First-principles data

With r²SCAN, we obtain for Y2Ir2Ge (Immm, No. 71) a volume of 20.0 Å³/atom.

With HSE, we obtain for NaMn2O4 (Pnma) a calculated band gap of 1.99 eV.

Calculations on the (01-15) surface of MgZrO3 (R3c) with r²SCAN yield a surface energy of 1.78 J/m2.

With r²SCAN, we obtain for Ti4AlC3 (P63/mmc, No. 194) an energy of formation of -0.91 eV/atom.

With r²SCAN+U, we obtain for MgNi4O8 (R-3m, No. 166) a bulk modulus of 127 GPa.

With r²SCAN, we obtain for the (210) surface plane of K2GeSe3 (P-1, No. 2) a surface energy of 0.17 J/m2.

Calculations on PbZrO4 (P2/c, No. 13) with G0W0@r²SCAN (with r²SCAN's spin-orbit coupling added) yield a calculated least direct gap by G0W0 with spin-orbit coupling of 3.54 eV and a calculated excess of the least direct gap over the band gap by G0W0 with spin-orbit coupling of 0.15 eV.

With r²SCAN, we obtain for GaZrN2 (P4/mmm, No. 123) a bulk modulus of 214 GPa.

With derived from VASP (r²SCAN) and from the RPA on formation and cohesion (on r²SCAN's orbitals), we obtain for ordered Hf0.5Ti0.5C (R-3m, No. 166) a disagreement between the RPA's formation energy and the functional's of 0.042 eV per atom.

With r²SCAN+rVV10, we obtain for Sc2GeTe (R-3m) a density of 5.21 g/cm³, an energy above competing phases of 20 meV/atom, a cohesive energy of 4.95 eV/atom and a states at Fermi level of 0.14 per eV per atom.

With r²SCAN, we obtain for the (11-2) surface plane of Hf7N8 (P-1, No. 2) a work function of 2.17 eV.

With r²SCAN, we obtain for ScMo2O6 (P21/c, No. 14) a largest atomic moment of 0.14 μB, a magnetisation of 0.06 T and a size of the spin polarisation at Fermi level of 2 %.

With r²SCAN, we obtain for the (01-18) surface plane of Al2Zr5N3 (R-3m, No. 166) a surface energy of 1.85 J/m2.

Calculations on CuAu-ordered GaAlAs2 (P-4m2) with r²SCAN yield a bulk modulus of 74 GPa.

Calculations on Fe5Cr(PO4)6 (C2/m, No. 12) with r²SCAN+U yield a density of 3.87 g/cm³ and an energy above competing phases of 4 meV/atom.

With AFQMC on cohesion (against r²SCAN), we obtain for CaAl2Ge2O8 (P-3, No. 147) a correction by AFQMC to the cohesive energy of -0.02 eV per atom.

Calculations on ordered K1.5Li1.5P (R-3m, No. 166) with r²SCAN yield an energy of formation of -0.55 eV/atom.

Calculations on SrVO3 (P4/mbm, No. 127) with r²SCAN+U yield a density of 5.39 g/cm³ and an energy above competing phases of -4 meV/atom.

With r²SCAN, we obtain for the (131) surface of Ti5TaC6 (C2/m) a surface energy of 1.71 J/m2.

With r²SCAN, we obtain for Hf2TiN3 (P63mc, No. 186) a bulk modulus of 276 GPa.

With r²SCAN+U, we obtain for the (001) surface of Ruddlesden-Popper Sr3Fe2O6 (I4/mmm) an ionization energy of 4.22 eV.

With r²SCAN, we obtain for MgSnO3 (R3c, No. 161) a density of 5.70 g/cm³, an energy above competing phases of 6 meV/atom and a cohesive energy of 5.01 eV/atom.

With G0W0 with spin-orbit coupling, we obtain for ZrGe2O6 (P-31m, No. 162) a calculated band gap of 5.87 eV.

Calculations on Cu2Al2Se3S (C2, No. 5) with r²SCAN (remark: the crystal is unstable) yield an energy to give off solid Se of 0.95 eV per Se atom.